We ran PET-MAD-S 1.6 (machine-learned potential) on BaMgCdPAs (Cmc21) and found that its θD^el is 204.9 K.
When triclinic HgZnCdSSe₂ (P1) is calculated with PET-OMat-S+D3(BJ) (machine-learned potential), the θD^el is 194.8 K.
When monoclinic Hf₆C₃N₂O (C2/m) is calculated with DFT-PBEsol, the θD^el is 524.5 K.
When orthorhombic Nb₂IrPdSi₂ (Pmc2₁) is calculated with DFT-PBEsol, the θD^el is 456.9 K.
We ran DFT-PBEsol on Mg2SnSiP4 (I-4) and found that its θD^el is 370.0 K.
When triclinic ReCr₅ (P1̄) is calculated with DFT-r2SCAN, the θD^el is 547.1 K.
When tetragonal BeCd₄S₅ (I4̄) is calculated with DFT-PBEsol, the θD^el is 265.2 K.
When rhombohedral TaRh₃ (R3̄m) is calculated with DFT-r2SCAN, the θD^el is 471.6 K.
When monoclinic Y₄SiPSe₂ (P2/m) is calculated with DFT-r2SCAN, the θD^el is 376.7 K.
We ran DFT-HSE06 on CaMg3F8 (Immm) and found that its θD^el is 526.9 K.
We ran MACE-MPA-0 (machine-learned potential) on orthorhombic Ta₄NbPt (Amm2) and found that its θD^el is 262.4 K.
We ran DFT-PBEsol on orthorhombic Y₂PdAuAl₄ (Amm2) and found that its θD^el is 387.7 K.
When orthorhombic InAl₂PSb₂ (Imm2) is calculated with DFT-r2SCAN, the θD^el is 301.1 K.
We ran DFT-PBEsol on KNaCdSnS4 (I-4) and found that its θD^el is 194.1 K.
We ran DFT-PBEsol on Zn4SSe2Te (R3m) and found that its θD^el is 271.8 K.
When monoclinic Ca₃MgC₆ (Pm) is calculated with Hartree-Fock, the θD^el is 417.1 K.
We ran DFT-PBEsol on trigonal SrMgO₂ (P3₁21) and found that its θD^el is 423.2 K.
We ran DFT-PBEsol on rhombohedral Ti₂Ru₃Sb₂ (R3m) and found that its θD^el is 407.1 K.
We ran DFT-PBEsol on triclinic ordered In₀.₅Al₀.₅S (P1̄) and found that its θD^el is 205.9 K.
We ran PET-OMat-S (machine-learned potential) on monoclinic ordered Hf₀.₅Zr₀.₅Ta₀.₂₅Nb₀.₇₅Sn (C2) and found that its θD^el is 242.2 K.
We ran PET-OMAD-S (machine-learned potential) on monoclinic GaScAlN₂P (Cm) and found that its θD^el is 472.1 K.
We ran PET-OMat-S (machine-learned potential) on monoclinic Al₁₂Co₂Ni (C2/m) and found that its θD^el is 507.9 K.
We ran DFT-r2SCAN on orthorhombic Ca₃SiS (Imma) and found that its θD^el is 317.4 K.
We ran DFT-HSE06 on orthorhombic Pt₃Ag₅ (Cmmm) and found that its θD^el is 216.3 K.
When cubic Nb₂MoCo (Fm3̄m) is calculated with DFT-r2SCAN, the θD^el is 408.5 K.
When BZrN2Cl (I-4m2) is calculated with DFT-PBEsol, the θD^el is 409.0 K.
We ran MACE-MPA-0 (machine-learned potential) on monoclinic Ga₃AlBAs₅ (Cm) and found that its θD^el is 322.8 K.
When rhombohedral ordered Pd₄Ga₃Sn₀.₅Ge₀.₅ (R3) is calculated with MACE-MPA-0 (machine-learned potential), the θD^el is 282.6 K.
We ran PET-OMat-S (machine-learned potential) on orthorhombic V₆Co₅Ir (Immm) and found that its θD^el is 329.9 K.
When Mg2ZnCdS4 (Cm) is calculated with PET-OMat-S (machine-learned potential), the θD^el is 303.0 K.
We ran DFT-PBEsol on tetragonal Al₂SnTe (I4̄2d) and found that its θD^el is 252.2 K.
When monoclinic PtPd₂Au (C2/m) is calculated with DFT-PBEsol (remark: doubtful: it relaxed to a cell whose proportions differ from the given one's by over 8%), the θD^el is 248.5 K.